ordered Ga3.5Al0.5N3P (space group Pm, #6), neutral point defect Al_Ga (site 5 of 5), 32-atom host supercell, chemical potentials taken from the elemental phases / PBEsol+D3 (remark: doubtful: it includes the strain energy of another functional's geometry) / formation energy E_f -1.36 eV
ordered Ga0.875Al0.125P0.875As0.125 (space group Cm, #8), neutral point defect P_Ga (site 3 of 7), 32-atom host supercell, chemical potentials taken from the elemental phases / AM05 (remark: doubtful: it includes the strain energy of another functional's geometry) / formation energy E_f 2.50 eV
ordered In0.5Ga0.5N (space group Amm2, #38), neutral point defect V_N (site 3 of 5), 32-atom host supercell, chemical potentials taken from the elemental phases / DFT (LDA) (remark: doubtful: it includes the strain energy of another functional's geometry) / formation energy E_f 1.98 eV
PdTl2F5 (space group P4/mmm), neutral Pd interstitial, 32-atom cell, from the pure elements / DFT-PBEsol / formation energy E_f 1.55 eV
NaBe4As3 (space group R-3m, #166), neutral point defect V_Na, 32-atom host supercell, chemical potentials taken from the elemental phases / DFT-HSE06 (remark: doubtful: it includes the strain energy of another functional's geometry) / formation energy E_f 1.94 eV
In4Ga3PAs6 (space group P1), neutral In vacancy (site 1 of 4), 28-atom cell, from the pure elements / WC (remark: doubtful: it includes the strain energy of another functional's geometry) / formation energy E_f 3.47 eV
Sn3Ge8Si (space group Pmm2), neutral Sn vacancy (next to 4 Ge), 24-atom cell, from the pure elements / DFT-HSE06 (remark: doubtful: it includes the strain energy of another functional's geometry) / formation energy E_f 2.94 eV
Ba2Al4Si3Ge (space group P-4m2), neutral Al vacancy (site 1 of 3), 30-atom cell, from the pure elements / DFT-HSE06 (remark: doubtful: it includes the strain energy of another functional's geometry) / formation energy E_f -0.12 eV
ScRu2Ga2 (space group P4/mbm), neutral Sc-on-Ru antisite, 30-atom cell, from the pure elements / DFT-HSE06 (remark: doubtful: it includes the strain energy of another functional's geometry) / formation energy E_f 0.97 eV
La3Cu8Zn (space group P3m1), neutral La-on-Cu antisite (next to 6 Cu and 6 La), 36-atom cell, from the pure elements / PET-OMat-S (machine-learned potential) / formation energy E_f 1.50 eV
Rb5H3Cl2 (space group C2/m, #12), neutral point defect V_Rb (12-fold site), 30-atom host supercell, chemical potentials taken from the elemental phases / DFT-r2SCAN / formation energy E_f 3.14 eV
Y8Ru (space group P-62m, #189), neutral point defect V_Y (14-fold site), 27-site supercell, μ_Y at the Y-rich limit / vdW-DF-cx (remark: doubtful: it includes the strain energy of another functional's geometry) / formation energy E_f 3.08 eV
In7P2As4Sb (space group P1, #1), neutral point defect V_As (site 3 of 4), 42-atom host supercell, chemical potentials taken from the elemental phases / N12 (remark: doubtful: it includes the strain energy of another functional's geometry) / formation energy E_f 2.57 eV
AgSn4Sb5 (space group I4/mmm, #139), neutral point defect Sn_Ag, 50-atom host supercell, chemical potentials taken from the elemental phases / vdW-DF (remark: doubtful: it includes the strain energy of another functional's geometry) / formation energy E_f -0.16 eV
TiSi3O8 (space group P3, #143), neutral point defect V_O (site 1 of 4), 36-atom host supercell, chemical potentials taken from the elemental phases / DFT-PBEsol / formation energy E_f 5.43 eV
AgPbSeF (space group P4/nmm, #129), neutral point defect Ag_i, 32-atom host supercell, chemical potentials taken from the elemental phases / DFT-r2SCAN / formation energy E_f 2.35 eV